Simulation summary

the reaction (MeCp)* + O* → cyclo[C(CH2)CHCHCHCH]* + OH* on Ir(100)
functional: r2SCAN+rVV10//rev-vdW-DF2
remark: the same calculation in rev-vdW-DF2 missed its lab check; the barrier may be too low, as DFT didn't follow the whole path
activation energy relative to the separately adsorbed reactants: 0.71 eV

reaction MoO2(acac)2* + O* → MoO2(acac)* + CH3C(O)2CHC(CH3)O* on Mo(111), acac: acetylacetonate
functional: optB88-vdW//rev-vdW-DF2
remark: the same calculation in rev-vdW-DF2 missed its lab check; the saddle is only one stage's, and another may be higher; the barrier may be too low, as DFT didn't follow the whole path; DFT didn't follow the whole path
activation energy relative to the separately adsorbed reactants: 1.29 eV